Ni8In2P (P4/mmm), S substituting for P, 1 in 4; hybrid DFT (HSE06); near-Fermi-level density of states (DOS, window half-width ≈ 0.4 eV): 0.349 states/eV per atom